DFT results

## HfCp(NMe2)3 adsorbed on α-cristobalite SiO2(101) with 4.9 single silanols per nm², molecular adsorbate, areal density 0.61 nm⁻²
r2SCAN+rVV10 results
total Bader charge summed over the adsorbate atoms, net of nuclear charge: 0.15 e
shift in the local vacuum level above the surface upon adsorption: -0.93 eV

## BPd3 [Pnma]
RPBE//rev-vdW-DF2 results
remark: not checked against measurements; counts from a falsely ferromagnetic state of an element
E_f: -0.26 eV atom⁻¹

## gaseous WF, name: tungsten monofluoride
ωB97M-V without VV10//ωB97X-D3(BJ) results
remark: not checked against measurements
rotationally averaged electronic polarisability in the static limit: 8.25 Å³

## COOH adsorbed on Ru(0001) precovered with 1.9 (Cp) per nm², 1.59 nm² cell
optB88-vdW//rev-vdW-DF2 results
remark: the same calculation in rev-vdW-DF2 missed its lab check on clean surfaces
ΔE_form with H2O, CH4 and H2 gases as the energy reference: 0.84 eV

## the reaction H2* → 2 H* on Mo(110) precovered with 2.3 C6H6 per nm², 1.75 nm² cell
harmonic transition-state theory on optB88-vdW//rev-vdW-DF2 results
remark: the same calculation in rev-vdW-DF2 missed its lab check on clean surfaces' barriers
300 °C reverse rate constant per site at unit coverages, log10(k/s⁻¹): 5.3
log10 of the unblocked reaction probability per gas-surface encounter at 300 °C (no blocking by the layer): 0.0

## polar orthorhombic (Pca21) Hf0.5Zr0.5O2 with Al on 6.25% of the cation sites and compensating vacancies on 1.56% of the O sites, (111) film at +1% biaxial strain, one quasi-random Hf15Zr15Al2O63 cell, uniform polarization reversal with the polar and spacer layers swapping roles
r2SCAN+rVV10 results
remark: the band's highest image may be no saddle; another path to the same state is lower
V‡ per cation site: 34.84 Å³
computed bandgap (at the transition state): 4.02 eV

## the aqueous cleavage of the Si-O bond of Si(CH3)2(OH)-OSiH3 (a cluster model of a low-k organosilicate) by H3PO4, 3 further explicit waters, etchant at 1 mol/L, direct path with no adduct
ωB97M-V/SMD//B3LYP-D4 results
remark: this method missed its lab check
G_rel of the reactant complex (RC) at 25 °C, with the infinitely separated reactants set to zero: 21.3 kJ/mol
Gibbs free energy of the transition state (Si–O formation, Si–O cleavage and 2 H transfers) relative to the separated reactants at 25 °C: 97.7 kJ/mol
Gibbs free energy of the product complex relative to the separated reactants at 25 °C: 19.6 kJ/mol

## the gas-phase dissociative electron attachment e⁻ + [ZnBr2]2 → ZnBr2⁻ + ZnBr2
r2SCAN-D4//ωB97X-D3(BJ) results
remark: not checked against measurements
reaction threshold energy from thermochemistry at 0 K: -0.39 eV

## gaseous SiCpMe, name: (cyclopentadienyl)(methyl)silicon
ωB97X-D3(BJ) results
length of the shortest bond between central Si and ligand C: 1.917 Å
center-to-ligand d_max(Si–C): 2.983 Å
C–Si–Cp bond angle: 124 °

## InGaZnO4 (R3m) with Ti on 4% of the Ga sites (4.9×10²⁰ cm⁻³), crystal with Ga and Zn in separate layers, periodic array of neutral dopants, at the undoped r2SCAN lattice, no spin-orbit coupling
r²SCAN results
remark: the same calculation in HSE06 missed its lab check
c-axis optical effective mass of the undoped host at the same electron density in the rigid-band approximation: 0.355 m₀
basal-plane (⊥ c) electron conductivity mass of the pristine host under equivalent rigid-band n-type doping: 0.354 m₀

## atomistic model 2 of SiO2 on the (001) surface of silicon, Si atom (bonded to 4 Si at 2.32 to 2.39 Å; 2.5 Å from the defect's centre; 1.4 Å into the Si from the interface) at an O vacancy with added H (charge 0; spin moment 1 μB; 1.1 Å into the Si from the interface) in a stack
PBEsol ΔSCF on HSE06 geometries results
remark: atoms' shifts narrowly missed their lab check; one small model of the interface; the mean of any spin-split line; the passivant doesn't stay bonded at the defect; the frozen core made Si's shifts 12% too large in test molecules
Si 2p binding energy shift with respect to the average in the interior of defect-free silicon: -0.21 eV

## clean CoSi2(111) surface with Si–Co–Si trilayer termination, Ti atom (bonded to 4 F, and to Co of the surface) of intact adsorbed TiF4, 0.91 nm⁻² coverage
r2SCAN ΔSCF on r2SCAN+rVV10 geometries results
remark: not checked against measurements; less sure for a transition metal in a compound
titanium 2p3/2 core-electron binding energy shift (ΔCEBE) from Ti bonded to 4 F in gaseous TiF4, after addition of the work function of the surface without adsorbate: -6.10 eV
initial-state Ti 2p3/2 CLS vs Ti bonded to 4 F in TiF4(g), after adding Φ of the adsorbate-free surface: -0.73 eV
final-state (FS) term of the Ti 2p3/2 CLS (ref. Ti bound to 4 F in TiF4 gas, adsorbate-free surface WF added): -5.37 eV

## a-WO3 with 4.1 OH/nm² (W native oxide model), MoO2Cl2 adsorbed on a full inhibitor layer of acetic acid (bound by AcOH + OH* → C2H3O2* + H2O; 3.4 per nm²), less one molecule per cell,, lateral cell area 1.46 nm², under 10 Pa of gas
transition-state theory on optB88-vdW//r2SCAN+rVV10 results
remark: not checked against measurements; one patch of a glass that a learned potential made; with estimated vibrations
log10 of the equilibrium fractional coverage of the molecular (non-dissociated) precursor state at 400 °C, ignoring its reactions: -7.3

## the second intermediate in the aqueous cleavage of the Si-Si bond of SiH2F-SiH3 (a cluster model of silicon) by F⁻, 3 further explicit waters, etchant at 1 mol/L, associative path; at this point: with the bond broken and a new group on the center
B3LYP-D4/C-PCM results
Si-Si bond distance (bond to the leaving group): 3.852 Å

## amorphous indium gallium oxide with an atomic In:Ga ratio of 3:1, O atom (bonded to 2 In and 1 Ga at 1.78 to 2.08 Å), undefected host, quenched structure no. 4
r²SCAN results
remark: such values missed their lab check; a learned potential made the glass
¹⁷O quadrupolar coupling constant C_Q: 5.77 MHz
asymmetry parameter of the nuclear quadrupole interaction: 0.18

## 5-layer stack of WS2 in AbA CaC AbA BcB CbC stacking, stacking listed bottom to top, anions in uppercase
r2SCAN+rVV10 results
remark: not checked against measurements
change in average atomic-site electrostatic potential from layer 1 to layer 2 (numbered from the bottom up): 60.6 mV
sheet density of electrons donated by layer 1 to layer 2 above: -1.74 ×10¹² cm⁻²
change in average atomic-site electrostatic potential from layer 2 to layer 3 (numbered from the bottom up): -54.5 mV
sheet density of electrons donated by layer 2 to layer 3 above: 1.72 ×10¹² cm⁻²
change in average atomic-site electrostatic potential from layer 3 to layer 4 (numbered from the bottom up): -55.6 mV
sheet density of electrons donated by layer 3 to layer 4 above: 1.70 ×10¹² cm⁻²

## rocksalt-structured MgO/BeO superlattice with (110) interfaces, period of 4 + 2 cation layers, stress-free P21 structure, a ≤ b in pseudocubic notation
PBEsol on r2SCAN+rVV10 geometries results
remark: not checked against measurements
⟨Z*_aa⟩ of O: -1.86 e
avg. O Born effective charge (BEC, bb component): -1.94 e
mean Born effective charge Z*_cc of O: -1.94 e

## Rh [Fm-3m], indium on the rhodium sublattice at the γ_us configuration for (111) slip by 1/6[11-2]
RPBE on r2SCAN geometries results
remark: not checked against measurements
segregation energy at the site closest to the fault plane (negative = bound): -0.173 eV

## otherwise H-passivated Si(001)-2×1 surface, reaction SiH3Cl(g) → SiH2Cl* + H* (dissociative adsorption) at the two atoms of one dimer (bare Si and bare Si), 2.36 nm² supercell
HSE06-D3(BJ)//r2SCAN+rVV10 results
remark: not checked against measurements
energy of adsorption before reaction, with negative values for bound states: -0.56 eV
reaction energy relative to the separated reactants: -2.55 eV

## HfO2/SiO2 dielectric stack on the (001) surface of Si0.75Ge0.25 constrained in plane to the Si lattice constant, mean line of the regular Si atoms inside the amorphous SiO2 on the channel's lower face in a stack
PBEsol ΔSCF on HSE06 geometries results
remark: one small model of the interface; the alloy is an ordered stand-in; the frozen core made Si's shifts 12% too large in test molecules; includes this model's interface dipole
core-level shift (CLS) of Si 2p from its mean binding energy at interior sites of the Si0.75Ge0.25: 3.61 eV

## polar Pca2₁ phase of Hf0.5Zr0.5O2 with 6.25 cat.% La and compensating vacancies on 1.56% of O sites, polar-phase (111) in-plane lattice, ε_∥ = +3%, this phase in its lowest-energy epitaxial orientation, single quasirandom Hf15Zr15La2O63 supercell
r2SCAN+rVV10 results
mean net Bader charge of La: 2.15 e
mean net Bader charge of Hf: 2.73 e
mean net Bader charge of Zr: 2.68 e
mean net Bader charge of O: -1.36 e

## amorphous indium zinc oxide with an atomic In:Zn ratio of 5:1, O atom (of a hydroxyl; neighbours Zn at 2.06 Å (which has 4 O), In at 2.23 Å (6 O), In at 2.28 Å (5 O); H at 0.982 Å; 0.98 Å from the defect) at interstitial H (charge +1; as a hydroxyl; nearest metals In at 2.4 Å, Zn at 2.5 Å, In at 2.6 Å, Zn at 2.9 Å and In at 3.2 Å)
r²SCAN results
remark: such values missed their lab check; a learned potential made the glass
¹⁷O quadrupolar coupling constant C_Q: -4.91 MHz
asymmetry parameter of the nuclear quadrupole interaction: 0.83

## gas-phase reaction Si(nPr)Cl3 → SiCl3 + nPr
CCSD(T)//PBE0-D3(BJ) results
BDE at 298 K: 383.4 kJ/mol

## monoclinic (P21/c) Hf0.5Zr0.5O2 with In on 12.5% of the cation sites and compensating vacancies on 3.12% of the O sites, stress-free, one quasi-random Hf14Zr14In4O62 cell
r2SCAN+rVV10 results
unit-cell angle β: 99.0 °
cell volume per cation: 34.98 Å³